DFT results

| Crystal | Space group | Case | Method | Remark | Substitutional energy [eV] |
|---|---|---|---|---|---|
| Ga4Zn3La2Mg | C222, #21 | Ge_Ga defect (site 2 of 3), substitution level 1/12 | DFT-PBEsol | - | 0.0 |
| SrRh2Zn2 | Fmmm | In substituting for Zn (5-fold site), 1 in 12 | PET-MAD-S 1.6 (machine-learned potential) | - | -0.4 |
| 1T-platinum diselenide | - | Lu_Pt defect, substitution level 1/9 | vdW-DF-cx | - | -2.7 |
| Sn4AgPt2 | R-3m, #166 | Ga_Sn defect (4-fold site), substitution level 1/16 | rev-vdW-DF2 | doubtful: it includes the strain energy of another functional's geometry | -0.3 |
| Sr2CuO3 (distrontium cuprate) | Immm, #71 | Bi_Sr defect, substitution level 1/10 | PET-OMat-S (machine-learned potential) | - | 3.8 |
| Cd5ZnS5Te | P3m1 | In substituting for Cd (site 1 of 5), 1 in 20 | SCAN+rVV10 | doubtful: it includes the strain energy of another functional's geometry | 1.0 |
| HfTi3C2N2 | P4/mmm | Ru substituting for Ti (next to 4 C and 2 N), 1 in 12 | DFT (r2SCAN) | - | 4.0 |
| Cu4BaSe3 | Cmcm, #63 | Bi_Se defect (6-fold site), substitution level 1/12 | DFT-PBEsol | - | 1.4 |
| Al3InAs2Sb2 | P3m1, #156 | Sn_As defect (next to 4 Al), substitution level 1/8 | WC | doubtful: it includes the strain energy of another functional's geometry | 1.4 |
| Ti3SiC | Cmcm, #63 | Zr_Ti defect (14-fold site), substitution level 1/18 | DFT-PBEsol | - | 0.3 |
| cubic copper(I) nitride | - | Cu-site vanadium, substitution level 1/24 | r2SCAN+rVV10 | doubtful: the run may have ended in a false, metastable or unconverged electronic or spin state | 0.1 |
| monoclinic zirconium dioxide | - | Ni_Zr defect, substitution level 1/8 | DFT-PBEsol | - | 10.2 |
| SnGeSi3 | R-3m, #166 | Bi_Sn defect, substitution level 1/6 | DFT (r2SCAN) | - | 1.2 |
| Nb6C3N | R3, #146 | B_C defect (site 1 of 3), substitution level 1/12 | MS-B86bl | doubtful: it includes the strain energy of another functional's geometry | 0.5 |
| CdPbSrO2Cl2 | Cm, #8 | Br_Cl defect (next to 2 Cd and 2 Sr), substitution level 1/8 | MACE-MPA-0 (machine-learned potential) | - | 0.3 |
| SnZn4Ag3Sr2 | C222, #21 | Ga_Zn defect (site 1 of 3), substitution level 1/12 | hybrid DFT (HSE06) | doubtful: it includes the strain energy of another functional's geometry | -0.2 |
| Al2MnFe | P4/mmm, #123 | Ni_Fe defect, substitution level 1/8 | SevenNet-l3i5 (machine-learned potential) | - | -0.5 |
| D022 titanium trialuminide | - | Pb_Al defect (site 1 of 2), substitution level 1/27 | r2SCAN+rVV10 | - | 1.5 |
| Ga2In4AsSb5 | P3m1, #156 | Hg_In defect (site 2 of 4), substitution level 1/12 | PBEsol+D3(BJ) | doubtful: it includes the strain energy of another functional's geometry | 0.5 |
| NbTi3N4 | Pm-3m, #221 | Fe_Ti defect, substitution level 1/12 | DFT (r2SCAN) | - | 3.5 |
| W2TiSi2C5 | P3m1 | Sb substituting for Si (site 2 of 2), 1 in 8 | DFT (r2SCAN) | - | 2.7 |
| SnAg2SrS3Se | P1, #1 | Sn-site vanadium, substitution level 1/4 | DFT (r2SCAN) | - | -1.0 |
| Al3CuIr2Hf3 | P31m, #157 | In_Ir defect, substitution level 1/6 | DFT (r2SCAN) | - | 2.9 |
| CuHf2As4 | P-4m2, #115 | Ni_Cu defect, substitution level 1/4 | hybrid DFT (HSE06) | - | -0.4 |
| chalcopyrite copper indium diselenide | I-42d, #122 | Ir_In defect, substitution level 1/8 | DFT-PBEsol | - | 2.5 |
| TaW2Mo2 | R-3m | Ti substituting for W, 1 in 14 | r2SCAN+D3(BJ)-ATM | - | -0.3 |
| Hf6N2O | P-31m | P substituting for N, 1 in 6 | DFT-PBEsol | - | 2.3 |
| magnesium metasilicate perovskite | - | In_Mg defect, substitution level 1/8 | DFT (LDA) | doubtful: it includes the strain energy of another functional's geometry | 6.5 |
| ScSrP | P4/nmm, #129 | Cl_P defect, substitution level 1/8 | DFT-PBEsol | - | 0.5 |
| chalcopyrite-type ZGP | - | Cr_Zn defect, substitution level 1/8 | DFT-PBEsol | - | 1.4 |
| Hg2SnSiAs4 | I-4 | Tl substituting for Hg (site 2 of 2), 1 in 8 | hybrid DFT (HSE06) | doubtful: it includes the strain energy of another functional's geometry | 0.6 |
| Ru3LaBa4O12 | R-3m, #166 | Ir_Ru defect (site 1 of 2), substitution level 1/6 | r2SCAN+rVV10 | not the ground state; doubtful: it includes the strain energy of another functional's geometry | 0.8 |